Calculated properties

When CoNiO4Pd2 (space group P2/m, monoclinic) (ε_[001] = -4.5%, uniaxial) is calculated with PBEsol, the longest Pd–X distance (X = first-shell neighbor) is 1.947 Å and the mean transverse strain ε_trans is 1.889 %. We ran PBE on PtPd2Ni3Si3 (space group Pm) (+1% biaxial strain in the (001) plane) and found that its longest Pd–X distance (X = first-shell neighbor) is 2.981 Å and its out-of-plane strain normal to (001) is -1.280 %. We ran PBE on Ag2Ni3PdSn2 (space group Pm, monoclinic) ((010) in-plane biaxial strain of +0.75%) and found that its longest Pd–X distance (X = first-shell neighbor) is 3.181 Å and its out-of-plane strain normal to (010) is -0.786 %. We ran PBEsol on MnP-type palladium monogermanide ((010) in-plane biaxial strain of -1%) and found that its longest Pd–X distance (X = first-shell neighbor) is 2.940 Å and its out-of-plane strain normal to (010) is 1.480 %. When NiPdSi2 (space group Pmm2, orthorhombic) (ε_[001] = -2.25%, uniaxial) is calculated with PBEsol, the longest Pd–X distance (X = first-shell neighbor) is 2.812 Å and the mean transverse strain ε_trans is 0.810 %. When PdNiGeSi (space group Pmn21) is calculated with PBE, the longest Pd–X distance (X = first-shell neighbor) is 2.837 Å. We ran PBEsol on Ge8Lu4Pd (space group Pmm2, orthorhombic) and found that its longest Pd–X distance (X = first-shell neighbor) is 2.517 Å. When Cu2PdSn (space group P2_1/m, monoclinic) ((001) in-plane biaxial strain of -1%) is calculated with r2SCAN, the longest Pd–X distance (X = first-shell neighbor) is 2.867 Å and the out-of-plane strain normal to (001) is 1.265 %. When O10PdPtSe4 (space group P-1, triclinic) (ε_[001] = +1.6%, uniaxial) is calculated with rVV10, the longest Pd–X distance (X = first-shell neighbor) is 2.065 Å and the mean transverse strain ε_trans is -0.450 %. When Fe4PdPt3 (space group Cmmm, orthorhombic) ((010) in-plane biaxial strain of -0.5%) is calculated with PBE, the longest Pd–X distance (X = first-shell neighbor) is 2.725 Å and the out-of-plane strain normal to (010) is 0.330 %. When PdSeTe (space group C2/m, monoclinic) (ε_[010] = +1.5%, uniaxial) is calculated with PBE, the longest Pd–X distance (X = first-shell neighbor) is 2.710 Å and the mean transverse strain ε_trans is -0.533 %. We ran PBE+D3(BJ) on PdS2 (space group Pbca) (+1% biaxial strain in the (001) plane) and found that its longest Pd–X distance (X = first-shell neighbor) is 2.360 Å and its out-of-plane strain normal to (001) is -2.824 %.